* MgMn6P4 (P-6m2): DFT-r2SCAN resistivity times mean free path along worst axis 35.5 ×10⁻¹⁶ Ω m²
* Mo2O3F (Cmcm): r2SCAN+U resistivity times mean free path along worst axis 260 ×10⁻¹⁶ Ω m², spin polarisation of current 100 %
* Ru2HfGa (P4/mmm): DFT-r2SCAN resistivity times mean free path along worst axis 13.1 ×10⁻¹⁶ Ω m²
* Zr2Te (C2/m): r2SCAN+rVV10 resistivity times mean free path along worst axis 60.8 ×10⁻¹⁶ Ω m²
* BaPd2AsP (I4/mmm): DFT-r2SCAN resistivity times mean free path along worst axis 47.8 ×10⁻¹⁶ Ω m²
* Sr2Pd2Sb3 (Cmcm): r2SCAN+rVV10 resistivity times mean free path along worst axis 73.4 ×10⁻¹⁶ Ω m²
* Y2AuGa (P2_1/m): DFT-r2SCAN resistivity times mean free path along worst axis 85.4 ×10⁻¹⁶ Ω m²
* MnCo3 (P4/mmm): DFT-r2SCAN resistivity times mean free path along worst axis 11.7 ×10⁻¹⁶ Ω m², spin polarisation of current 72 %
* ZrTiAl2 (P4/mmm): DFT-r2SCAN resistivity times mean free path along worst axis 14.2 ×10⁻¹⁶ Ω m², spin polarisation of current 2 %
* La3AsTe2 (Immm): r2SCAN+rVV10 resistivity times mean free path along worst axis 25.5 ×10⁻¹⁶ Ω m²
* LaPdBi (P63mc): r2SCAN+rVV10 resistivity times mean free path along worst axis 262 ×10⁻¹⁶ Ω m²
* ScRhSn (P-62m): DFT-r2SCAN resistivity times mean free path along worst axis 24.8 ×10⁻¹⁶ Ω m²
* HfPd2Pt5 (Fmmm): DFT-r2SCAN resistivity times mean free path along worst axis 13.9 ×10⁻¹⁶ Ω m²
* Ni3S (C2): DFT-r2SCAN resistivity times mean free path along worst axis 21.8 ×10⁻¹⁶ Ω m², spin polarisation of current 23 %
* BaCoRuGe2 (I-4m2): DFT-r2SCAN resistivity times mean free path along worst axis 33.5 ×10⁻¹⁶ Ω m²
* CaCoGa5 (P4/mmm): DFT-r2SCAN resistivity times mean free path along worst axis 20.9 ×10⁻¹⁶ Ω m²
* Ni4RhCu7 (P-1): DFT-r2SCAN resistivity times mean free path along worst axis 25.4 ×10⁻¹⁶ Ω m²
* SrPdGe (I4_1md): DFT-r2SCAN resistivity times mean free path along worst axis 41.3 ×10⁻¹⁶ Ω m²
* CaRh2In5 (Immm): DFT-r2SCAN resistivity times mean free path along worst axis 25.8 ×10⁻¹⁶ Ω m²
* Y2Pd3AuSi4 (P-4m2): DFT-r2SCAN resistivity times mean free path along worst axis 15.7 ×10⁻¹⁶ Ω m²
* Li2Mn2As2H (I4/mmm): DFT-r2SCAN resistivity times mean free path along worst axis 37.7 ×10⁻¹⁶ Ω m²
* Hf2Pd4In3 (P-3m1): DFT-r2SCAN resistivity times mean free path along worst axis 24.5 ×10⁻¹⁶ Ω m²
* RuPtGaAl (Pmmm): DFT-r2SCAN resistivity times mean free path along worst axis 21.4 ×10⁻¹⁶ Ω m²
* Y6InGe2Se3 (C2/m): r2SCAN+rVV10 resistivity times mean free path along worst axis 71.8 ×10⁻¹⁶ Ω m²
* Li2CuSn2 (I4_1/amd): DFT-r2SCAN resistivity times mean free path along worst axis 20.2 ×10⁻¹⁶ Ω m²
* Sc2Au2Zn15 (R-3m): DFT-r2SCAN resistivity times mean free path along worst axis 19.0 ×10⁻¹⁶ Ω m²
* Sc3Ru2 (I4/mmm): DFT-r2SCAN resistivity times mean free path along worst axis 15.5 ×10⁻¹⁶ Ω m²
* MnFe2Ir (P4/mmm): DFT-r2SCAN resistivity times mean free path along worst axis 15.6 ×10⁻¹⁶ Ω m², spin polarisation of current -42 %
* BaIr2In3 (Cmcm): DFT-r2SCAN resistivity times mean free path along worst axis 27.7 ×10⁻¹⁶ Ω m²
* TiTaN (P4/mmm): DFT-r2SCAN resistivity times mean free path along worst axis 16.4 ×10⁻¹⁶ Ω m²
* SrOs2P2 (I4/mmm): DFT-r2SCAN resistivity times mean free path along worst axis 25.4 ×10⁻¹⁶ Ω m²
* Ba2Pt3AuGa4 (P-4m2): DFT-r2SCAN resistivity times mean free path along worst axis 43.1 ×10⁻¹⁶ Ω m²